Compound & Space group & System & experiment & Method & Remark & Result \\
\hline
Si3CGe2 & I-4m2, tetragonal & - & - & r2SCAN & doubtful: two programs disagree under PBEsol & lowest optical phonon at the zone centre (negative if imaginary) 100.7 cm⁻¹ \\
RuZnGaAl & F-43m, cubic & - & - & HSE06 & - & lowest optical phonon at the zone centre (negative if imaginary) 98.94 cm⁻¹ \\
D019 WCo3 & P63/mmc & - & - & PBEsol & - & lowest optical phonon at the zone centre (negative if imaginary) 111.0 cm⁻¹ \\
ZrIrCoAl & F-43m, cubic & +1.2% biaxial strain parallel to (001) & - & MACE-MPA-0 (machine-learned potential) & - & lowest optical phonon at the zone centre (negative if imaginary) 150.5 cm⁻¹ \\
CrMoPd8 & P4/m, tetragonal & - & - & PBEsol & not the ground state & lowest optical phonon at the zone centre (negative if imaginary) 112.1 cm⁻¹ \\
Sc5SbBi4 & Immm, orthorhombic & - & - & r2SCAN & - & lowest optical phonon at the zone centre (negative if imaginary) 46.58 cm⁻¹ \\
rock-salt ZnO & - & -1.5% strain applied along the [111] axis & unstrained ZnO (wurtzite, P63mc): electronic permittivity 3.72 (low temperature); unstrained ZnO (zincite, P63mc): refractive index 2.013 (at 589 nm), size of the birefringence 0.016 (at 589 nm, natural crystal, 99.63% ZnO) & r²SCAN+D4 & - & lowest optical phonon at the zone centre (negative if imaginary) 249.5 cm⁻¹; mean electronic relative permittivity 4.727; long-wavelength refractive index (mean over directions) 2.174; birefringence (extraordinary less ordinary index) -0.015 \\
B4NP2As & Pmm2 & - & - & PET-OMAD-S (machine-learned potential) & - & lowest optical phonon at the zone centre (negative if imaginary) 136.2 cm⁻¹ \\
SrGa4O7 & C2/c, monoclinic & +0.8% strain applied along the [001] axis & - & PBEsol & - & lowest optical phonon at the zone centre (negative if imaginary) 71.96 cm⁻¹ \\
PdO2 & R-3m, rhombohedral & using the NiO2 cell parameters & - & LDA+U & doubtful: it relaxed to a cell whose proportions differ from the given one's by over 8% & lowest optical phonon at the zone centre (negative if imaginary) 554.9 cm⁻¹ \\
Ta2Ti3Mn & R-3m, rhombohedral & - & - & HSE06 & - & lowest optical phonon at the zone centre (negative if imaginary) 130.8 cm⁻¹ \\
Sr2CdO3 & Imm2, orthorhombic & +0.8% biaxial strain parallel to (001) & - & SevenNet-l3i5 (machine-learned potential) & - & lowest optical phonon at the zone centre (negative if imaginary) 87.37 cm⁻¹ \\
CoSi & Immm & - & - & MACE-MPA-0 (machine-learned potential) & - & lowest optical phonon at the zone centre (negative if imaginary) 109.0 cm⁻¹ \\
MgLaSn & I4/mmm, tetragonal & - & - & PBEsol & - & lowest optical phonon at the zone centre (negative if imaginary) 62.16 cm⁻¹ \\
ZrN & P-62m, hexagonal & -1.2% biaxial strain parallel to (0001) & - & HSE06 & - & lowest optical phonon at the zone centre (negative if imaginary) 144.8 cm⁻¹ \\
CaLaCu2As2 & P-3m1 & - & - & PET-OMat-S (machine-learned potential) & - & lowest optical phonon at the zone centre (negative if imaginary) 84.42 cm⁻¹ \\
YTaAs & I4/mmm, tetragonal & +0.75% biaxial strain parallel to (001) & - & r2SCAN & - & lowest optical phonon at the zone centre (negative if imaginary) 117.8 cm⁻¹ \\
Ru2RhAl3 & Cmmm & on the lattice of Ru2NiAl3 & - & r2SCAN & - & lowest optical phonon at the zone centre (negative if imaginary) 144.7 cm⁻¹ \\
BaCa4O5 & C2/m & - & - & rigid-ion Morse (force field) & - & lowest optical phonon at the zone centre (negative if imaginary) 98.90 cm⁻¹ \\
As2STeSe & P2/m & - & - & r²SCAN+rVV10 & - & lowest optical phonon at the zone centre (negative if imaginary) -61.78 cm⁻¹ \\
Lu2Hf2O5Se2 & I4/mmm, tetragonal & - & - & r²SCAN+D3(BJ) & - & lowest optical phonon at the zone centre (negative if imaginary) 47.00 cm⁻¹; mean electronic relative permittivity 5.305; long-wavelength refractive index (mean over directions) 2.303; birefringence (extraordinary less ordinary index) -0.104 \\
Pb5ZnSe6 & C2/m, monoclinic & - & - & PBEsol & - & lowest optical phonon at the zone centre (negative if imaginary) -60.25 cm⁻¹ \\
ZrNi5 & Cmmm, orthorhombic & +0.8% strain applied along the [010] axis & - & r2SCAN & - & lowest optical phonon at the zone centre (negative if imaginary) 135.7 cm⁻¹ \\
Zn7Rh2 & P-31m, trigonal & - & - & PBEsol & - & lowest optical phonon at the zone centre (negative if imaginary) 77.14 cm⁻¹; resistivity from phonons at 300 K (in the basal plane) 23.95 μΩ cm; resistivity from phonons at 300 K (along c) 20.26 μΩ cm; electron-phonon coupling constant λ 0.624; electrons' mean free path at 300 K 5.078 nm \\